Calculated properties

EAM (force field) predicts that CoAg3 (space group Pmm2) has a volume of 15.7 Å³ per atom.
SCAN gives ordered SnS$_{0.5}$Se$_{1.5}$ (space group #6) (+0.8% uniaxial strain along [001]) (remark: doubtful: the k-points may have missed a band edge, or a crossing of bands) a calculated smallest direct gap of 1.036 eV.
PET-OMat-S (machine-learned potential) gives CaGa2Sb2 (space group R-3m) a volume of 28.9 Å³ per atom.
LAK gives GaAl2F9 (space group P4/mmm) (remark: doubtful: it includes the strain energy of another functional's geometry) a formation energy of -3.61 eV per atom.
LDA predicts that ordered Sc$_{0.5}$Ga$_{0.5}$N (space group #12) (+2% biaxial strain in the (001) plane) has an energy relative to the unstrained cell of 9.786 meV/atom and a mean in-plane stress, positive in tension of 7.380 GPa.
r²SCAN+D3(BJ) gives PtPdTe$_2$S$_2$ (space group #6) (-1.6% biaxial strain in the (001) plane) a lattice constant a of 4.776 Å, a lattice constant b of 3.754 Å, a lattice constant c of 7.020 Å, a density of 8.196 g/cm³, a mean distance to the nearest neighbour of 2.492 Å and a shortest distance from S to its first shell of neighbours of 2.424 Å.
MACE-MPA-0 (machine-learned potential) predicts that CuPt-ordered InAlP2 (space group R3m) (at 0.5 GPa) has a volume of 23.4 Å³ per atom.
SevenNet-l3i5 (machine-learned potential) predicts that KGaSiO$_4$ (space group #173) has a lowest optical phonon at the zone centre (negative if imaginary) of -31.60 cm⁻¹.
GGA-PBEsol predicts that LaYCo$_4$Au$_4$As$_4$ (space group #6) (+1% uniaxial strain along [100]) has a volume of 16.8 Å³ per atom.
PET-MAD-S 1.6 (machine-learned potential) gives PbSnPF (space group #38) (remark: doubtful: it relaxed to a cell whose proportions differ from the given one's by over 8%) a volume of 23.8 Å³ per atom.
AM05 gives ordered MgS$_{0.5}$Se$_{0.5}$ (space group #115) a volume of 25.0 Å³ per atom.
PET-OMat-S (machine-learned potential) gives MoCu$_5$ (space group #8) a volume of 12.6 Å³ per atom.
GGA-PBEsol predicts that ordered NiGe$_{0.5}$Si$_{0.5}$ (space group #4) (-2% biaxial strain in the (001) plane) has a volume of 11.8 Å³ per atom.
r²SCAN predicts that a sheet of ScSbSeTe2 (+4% biaxial strain in its plane) (remark: doubtful) has an ionization energy of 5.76 eV.
rVV10 gives ordered W$_{0.5}$Mo$_{0.5}$O$_3$ (space group #6) (-1.2% uniaxial strain along [010]) a calculated band gap of 1.59 eV.
GGA-PBEsol gives Mn$_5$O$_8$ (space group #12) (-2.4% uniaxial strain along [010]) a magnetic moment of 0.08 μB per atom.
LDA gives Y2In3BN6 (space group Cm) a hole mass (harmonic mean over directions) of 1.163 m_e.
r²SCAN+rVV10 predicts that PbSnI$_4$ (space group #166) has an elastic constant C33 of 19.37 GPa, an elastic constant C44 of 6.03 GPa and a Poisson's ratio (Hill average) of 0.287.
r²SCAN predicts that HfSnS$_4$ (space group #11) has a calculated smallest direct gap of 1.011 eV.
MACE-MPA-0 (machine-learned potential) predicts that Gd$_2$GaAlO$_6$ (space group #12) has a formation energy of -2.95 eV per atom.
GGA-PBEsol predicts that ordered Zr$_{0.5}$Ti$_{0.5}$N (space group #123) (remark: doubtful: it includes the strain energy of another functional's geometry) has an energy relative to the C2/m structure of 29.61 meV/atom.
r²SCAN+D4 gives In$_5$Ga$_3$P$_3$Sb$_5$ (space group #6) (remark: doubtful: it includes the strain energy of another functional's geometry) a formation energy of -0.21 eV per atom.
GFN1-xTB (tight binding) gives ordered NiSi$_{0.75}$Ge$_{0.25}$ (space group #6) (remark: doubtful: it relaxed to a cell whose proportions differ from the given one's by over 8%; without LO-TO splitting) a highest zone-center phonon of 295 cm⁻¹.
GFN1-xTB (tight binding) gives 10H-SiC (space group #156) (-2% uniaxial strain along [0001]) a calculated band gap of 2.27 eV. When unstrained SiC (4H, P63mc) is measured, the band gap is 3.26 eV (indirect).